Simulation summary

Fe$_{3}$Zn (space group P4$_{2}$/mcm) | r²SCAN | area-averaged γ of the equilibrium crystal shape (ECS) 1.96 J/m2 | flatness of the Wulff polyhedron 1 | particle elongation (Gibbs–Wulff construction) 1.11 | sphericity of the equilibrium crystal shape 0.95 | E$_{f}$ of a 5 nm nanoparticle 0.197 eV per atom
β-PbO2 (space group P42/mnm) | r²SCAN | area-averaged γ of the equilibrium crystal shape (ECS) 0.92 J/m2 | fraction of the Wulff shape covered by the predominant {hkl} family 40 % | flatness of the Wulff polyhedron 1 | particle elongation (Gibbs–Wulff construction) 1.16 | sphericity of the equilibrium crystal shape 0.93 | E$_{f}$ of a 5 nm nanoparticle -0.860 eV per atom
Au (space group P6$_{3}$/mmc) | r2SCAN+rVV10 | area-averaged γ of the equilibrium crystal shape (ECS) 0.97 J/m2 | flatness of the Wulff polyhedron 1.12 | particle elongation (Gibbs–Wulff construction) 1 | sphericity of the equilibrium crystal shape 0.89 | E$_{f}$ of a 5 nm nanoparticle 0.260 eV per atom [experiment: Au (Fm-3m): mean surface energy = 1.4 J/m² (solid-vapor)]
LaYAl$_{2}$O$_{6}$ (space group Pbcm) | r²SCAN | area-averaged γ of the equilibrium crystal shape (ECS) 1.58 J/m2 | fraction of the Wulff shape covered by the predominant {hkl} family 36 % | flatness of the Wulff polyhedron 1 | particle elongation (Gibbs–Wulff construction) 1.01 | sphericity of the equilibrium crystal shape 0.95 | E$_{f}$ of a 5 nm nanoparticle -3.472 eV per atom
garnet-type La$_{3}$Sc$_{2}$Ga$_{3}$O$_{12}$ | r²SCAN | area-averaged γ of the equilibrium crystal shape (ECS) 1.44 J/m2 | flatness of the Wulff polyhedron 1 | particle elongation (Gibbs–Wulff construction) 1 | sphericity of the equilibrium crystal shape 0.95 | E$_{f}$ of a 5 nm nanoparticle -3.074 eV per atom
Al23O7 (space group P3m1) | PBEsol | area-averaged γ of the equilibrium crystal shape (ECS) 0.62 J/m2 | fraction of the Wulff shape covered by the predominant {hkl} family 65 % | flatness of the Wulff polyhedron 3.49 | particle elongation (Gibbs–Wulff construction) 1 | sphericity of the equilibrium crystal shape 0.69 | E$_{f}$ of a 5 nm nanoparticle -1.034 eV per atom
UReB$_{4}$ (space group P2/m) | r²SCAN | area-averaged γ of the equilibrium crystal shape (ECS) 2.28 J/m2 | flatness of the Wulff polyhedron 1.01 | particle elongation (Gibbs–Wulff construction) 1.04 | sphericity of the equilibrium crystal shape 0.93 | E$_{f}$ of a 5 nm nanoparticle -0.263 eV per atom
KSc$_{5}$S$_{6}$ (space group P$\bar{3}$m1) | r²SCAN | area-averaged γ of the equilibrium crystal shape (ECS) 0.57 J/m2 | fraction of the Wulff shape covered by the predominant {hkl} family 84 % | flatness of the Wulff polyhedron 1.2 | particle elongation (Gibbs–Wulff construction) 1 | sphericity of the equilibrium crystal shape 0.84 | E$_{f}$ of a 5 nm nanoparticle -1.982 eV per atom
LiHg$_{2}$AlO$_{4}$ (space group P2/c) | r²SCAN | area-averaged γ of the equilibrium crystal shape (ECS) 0.48 J/m2 | fraction of the Wulff shape covered by the predominant {hkl} family 60 % | flatness of the Wulff polyhedron 1.03 | particle elongation (Gibbs–Wulff construction) 2.6 | sphericity of the equilibrium crystal shape 0.79 | E$_{f}$ of a 5 nm nanoparticle -1.531 eV per atom
Ca$_{2}$MoRe$_{2}$O$_{12}$ (space group C2/c) | r²SCAN (remark: with most of the surface rearranged) | area-averaged γ of the equilibrium crystal shape (ECS) 0.33 J/m2 | fraction of the Wulff shape covered by the predominant {hkl} family 33 % | flatness of the Wulff polyhedron 1.41 | particle elongation (Gibbs–Wulff construction) 1.03 | sphericity of the equilibrium crystal shape 0.89 | E$_{f}$ of a 5 nm nanoparticle -2.307 eV per atom
TiO2 (space group Cmce) | r²SCAN | area-averaged γ of the equilibrium crystal shape (ECS) 0.65 J/m2 | fraction of the Wulff shape covered by the predominant {hkl} family 49 % | flatness of the Wulff polyhedron 1.81 | particle elongation (Gibbs–Wulff construction) 1.29 | sphericity of the equilibrium crystal shape 0.81 | E$_{f}$ of a 5 nm nanoparticle -3.226 eV per atom [experiment: TiO2 (rutile, P42/mnm): mean surface energy = 2.2 J/m² (surface enthalpy)]
SrRuO$_{3}$ (space group C2/c) | r²SCAN | area-averaged γ of the equilibrium crystal shape (ECS) 1.19 J/m2 | fraction of the Wulff shape covered by the predominant {hkl} family 18 % | flatness of the Wulff polyhedron 1 | particle elongation (Gibbs–Wulff construction) 1.16 | sphericity of the equilibrium crystal shape 0.96 | E$_{f}$ of a 5 nm nanoparticle -1.921 eV per atom
CsNaTh$_{5}$Sb$_{6}$ (space group R3m) | r2SCAN+rVV10 | area-averaged γ of the equilibrium crystal shape (ECS) 0.26 J/m2 | fraction of the Wulff shape covered by the predominant {hkl} family 74 % | flatness of the Wulff polyhedron 6.23 | particle elongation (Gibbs–Wulff construction) 1 | sphericity of the equilibrium crystal shape 0.53 | E$_{f}$ of a 5 nm nanoparticle -0.810 eV per atom
K$_{3}$Ir$_{9}$In$_{3}$Sn$_{8}$ (space group P$\bar{6}$m2) | r2SCAN+rVV10 | area-averaged γ of the equilibrium crystal shape (ECS) 0.36 J/m2 | fraction of the Wulff shape covered by the predominant {hkl} family 76 % | flatness of the Wulff polyhedron 5.93 | particle elongation (Gibbs–Wulff construction) 1 | sphericity of the equilibrium crystal shape 0.57 | E$_{f}$ of a 5 nm nanoparticle -0.077 eV per atom
BaRuO$_{3}$ (space group P2$_{1}$/m) | r²SCAN | area-averaged γ of the equilibrium crystal shape (ECS) 0.72 J/m2 | fraction of the Wulff shape covered by the predominant {hkl} family 45 % | flatness of the Wulff polyhedron 1.01 | particle elongation (Gibbs–Wulff construction) 2.43 | E$_{f}$ of a 5 nm nanoparticle -1.936 eV per atom
Ba$_{3}$Zr$_{2}$S$_{7}$ (space group Pnma) | r2SCAN+rVV10 | area-averaged γ of the equilibrium crystal shape (ECS) 0.62 J/m2 | fraction of the Wulff shape covered by the predominant {hkl} family 23 % | flatness of the Wulff polyhedron 1.03 | particle elongation (Gibbs–Wulff construction) 1.6 | sphericity of the equilibrium crystal shape 0.92 | E$_{f}$ of a 5 nm nanoparticle -2.073 eV per atom
GeSeS (space group I2$_{1}$2$_{1}$2$_{1}$) | r2SCAN+rVV10 | area-averaged γ of the equilibrium crystal shape (ECS) 0.54 J/m2 | fraction of the Wulff shape covered by the predominant {hkl} family 53 % | flatness of the Wulff polyhedron 1.09 | particle elongation (Gibbs–Wulff construction) 1.03 | sphericity of the equilibrium crystal shape 0.93 | E$_{f}$ of a 5 nm nanoparticle -0.237 eV per atom
RbLa$_{3}$Hf$_{4}$Sb$_{2}$Te$_{2}$O$_{24}$ (space group P$\bar{3}$), face: (1 0 4) | r²SCAN | area-averaged γ of the equilibrium crystal shape (ECS) 0.62 J/m2 | fraction of the Wulff shape covered by the predominant {hkl} family 58 % | flatness of the Wulff polyhedron 3.43 | particle elongation (Gibbs–Wulff construction) 1 | sphericity of the equilibrium crystal shape 0.70 | E$_{f}$ of a 5 nm nanoparticle -2.609 eV per atom
CsY$_{3}$Ru$_{8}$Ge$_{4}$Si$_{2}$As$_{2}$ (space group P4/mmm) | r²SCAN | area-averaged γ of the equilibrium crystal shape (ECS) 0.73 J/m2 | fraction of the Wulff shape covered by the predominant {hkl} family 71 % | flatness of the Wulff polyhedron 5.06 | particle elongation (Gibbs–Wulff construction) 1 | sphericity of the equilibrium crystal shape 0.62 | E$_{f}$ of a 5 nm nanoparticle -0.553 eV per atom
Ho$_{5}$Ir$_{4}$Si$_{10}$ (space group P4/mbm), face: (0 0 1) | r²SCAN | area-averaged γ of the equilibrium crystal shape (ECS) 1.59 J/m2 | fraction of the Wulff shape covered by the predominant {hkl} family 43 % | flatness of the Wulff polyhedron 1.01 | particle elongation (Gibbs–Wulff construction) 1 | sphericity of the equilibrium crystal shape 0.96 | E$_{f}$ of a 5 nm nanoparticle -0.741 eV per atom
Li$_{2}$ZnGeTe$_{4}$ (space group I$\bar{4}$2m) | r2SCAN+rVV10 (remark: with most of the surface rearranged) | area-averaged γ of the equilibrium crystal shape (ECS) 0.40 J/m2 | fraction of the Wulff shape covered by the predominant {hkl} family 57 % | flatness of the Wulff polyhedron 1 | particle elongation (Gibbs–Wulff construction) 1.1 | sphericity of the equilibrium crystal shape 0.94 | E$_{f}$ of a 5 nm nanoparticle -0.472 eV per atom
CsPr$_{5}$Ru$_{9}$Ir$_{3}$Si$_{10}$Bi$_{2}$ (space group Pmm2) | r²SCAN | area-averaged γ of the equilibrium crystal shape (ECS) 0.64 J/m2 | fraction of the Wulff shape covered by the predominant {hkl} family 76 % | flatness of the Wulff polyhedron 6.08 | particle elongation (Gibbs–Wulff construction) 1 | sphericity of the equilibrium crystal shape 0.57 | E$_{f}$ of a 5 nm nanoparticle -0.666 eV per atom
La$_{2}$Sc$_{2}$O$_{5}$ (space group Imma) | r²SCAN | area-averaged γ of the equilibrium crystal shape (ECS) 1.08 J/m2 | E$_{f}$ of a 5 nm nanoparticle -3.340 eV per atom | sphericity of the equilibrium crystal shape 0.94
RbPtCu5AlAs2 (space group P3m1) | r²SCAN | area-averaged γ of the equilibrium crystal shape (ECS) 0.67 J/m2 | fraction of the Wulff shape covered by the predominant {hkl} family 45 % | flatness of the Wulff polyhedron 1.85 | particle elongation (Gibbs–Wulff construction) 1 | sphericity of the equilibrium crystal shape 0.86 | E$_{f}$ of a 5 nm nanoparticle -0.210 eV per atom
Sc$_{2}$S$_{3}$ (space group P$\bar{1}$) | r²SCAN (remark: with most of the surface rearranged) | area-averaged γ of the equilibrium crystal shape (ECS) 0.27 J/m2 | fraction of the Wulff shape covered by the predominant {hkl} family 67 % | flatness of the Wulff polyhedron 3.64 | particle elongation (Gibbs–Wulff construction) 1.43 | sphericity of the equilibrium crystal shape 0.62 | E$_{f}$ of a 5 nm nanoparticle -2.097 eV per atom
CsHf6Te2Se2 (space group P4mm) | r2SCAN+rVV10 | area-averaged γ of the equilibrium crystal shape (ECS) 0.61 J/m2 | fraction of the Wulff shape covered by the predominant {hkl} family 57 % | flatness of the Wulff polyhedron 3.06 | particle elongation (Gibbs–Wulff construction) 1 | sphericity of the equilibrium crystal shape 0.74 | E$_{f}$ of a 5 nm nanoparticle -0.735 eV per atom
CsRbSiTe$_{3}$ (space group P$\bar{1}$) | r2SCAN+rVV10 | area-averaged γ of the equilibrium crystal shape (ECS) 0.19 J/m2 | fraction of the Wulff shape covered by the predominant {hkl} family 22 % | flatness of the Wulff polyhedron 1.24 | particle elongation (Gibbs–Wulff construction) 1.13 | sphericity of the equilibrium crystal shape 0.90 | E$_{f}$ of a 5 nm nanoparticle -0.748 eV per atom
BaGdB$_{3}$C$_{3}$ (space group Cmce) | r²SCAN | area-averaged γ of the equilibrium crystal shape (ECS) 0.66 J/m2 | fraction of the Wulff shape covered by the predominant {hkl} family 61 % | flatness of the Wulff polyhedron 3.91 | particle elongation (Gibbs–Wulff construction) 1.01 | sphericity of the equilibrium crystal shape 0.69 | E$_{f}$ of a 5 nm nanoparticle -0.336 eV per atom
Nb$_{5}$C$_{6}$ (space group Cmmm) | r²SCAN (remark: with most of the surface rearranged) | area-averaged γ of the equilibrium crystal shape (ECS) 0.85 J/m2 | fraction of the Wulff shape covered by the predominant {hkl} family 59 % | flatness of the Wulff polyhedron 1.62 | particle elongation (Gibbs–Wulff construction) 1.52 | sphericity of the equilibrium crystal shape 0.81 | E$_{f}$ of a 5 nm nanoparticle -0.108 eV per atom
LaF$_{3}$ (space group Pnma) | r²SCAN | area-averaged γ of the equilibrium crystal shape (ECS) 0.64 J/m2 | fraction of the Wulff shape covered by the predominant {hkl} family 37 % | flatness of the Wulff polyhedron 1.06 | particle elongation (Gibbs–Wulff construction) 1.02 | E$_{f}$ of a 5 nm nanoparticle -4.420 eV per atom
KGa$_{2}$TiSbO$_{8}$ (space group P4$_{2}$/m) | r²SCAN | area-averaged γ of the equilibrium crystal shape (ECS) 0.70 J/m2 | fraction of the Wulff shape covered by the predominant {hkl} family 76 % | flatness of the Wulff polyhedron 1 | particle elongation (Gibbs–Wulff construction) 2.23 | sphericity of the equilibrium crystal shape 0.81 | E$_{f}$ of a 5 nm nanoparticle -2.161 eV per atom
ScPt$_{6}$Bi$_{2}$ (space group I4mm) | r²SCAN | area-averaged γ of the equilibrium crystal shape (ECS) 0.70 J/m2 | fraction of the Wulff shape covered by the predominant {hkl} family 62 % | flatness of the Wulff polyhedron 3.57 | particle elongation (Gibbs–Wulff construction) 1 | sphericity of the equilibrium crystal shape 0.72 | E$_{f}$ of a 5 nm nanoparticle -0.432 eV per atom